Computed values

At the r2SCAN+rVV10 level, BiTeCl (space group P63mc) shows a lattice thermal conductivity κa at 300 K from r2SCAN BTE calculations of 3.33 W/m-K, a b-axis κl at T = 300 K obtained by solving the BTE with the r²SCAN functional of 3.33 W/m-K, a c-axis lattice thermal conductivity at 300 K from the Boltzmann transport equation with r2SCAN of 0.79 W/m-K, a phonon mean free path at 50% cumulative lattice thermal conductivity at 300 K (BTE, r2SCAN) of 24.8 nm, an average lattice thermal conductivity κL at 300 K without isotope scattering (Boltzmann transport equation, r2SCAN) of 2.50 W/m-K and a 4-phonon to total scattering rate ratio for heat-carrying modes (phonon BTE, r2SCAN, 300 K) of 13.2 %.

At the r2SCAN+rVV10 level, monoclinic Cu₂ZnSnTe₃Se (space group Cm, #8) (remark: without scattering by electrons) shows a lattice thermal conductivity κa at 300 K from r2SCAN BTE calculations of 8.35 W/m-K, a b-axis κl at T = 300 K obtained by solving the BTE with the r²SCAN functional of 8.12 W/m-K, a c-axis lattice thermal conductivity at 300 K from the Boltzmann transport equation with r2SCAN of 7.74 W/m-K, an average lattice thermal conductivity κL at 300 K without isotope scattering (Boltzmann transport equation, r2SCAN) of 8.06 W/m-K and a r2SCAN Boltzmann-transport lattice thermal conductivity κl along the best-conducting direction at 300 K of 8.37 W/m-K.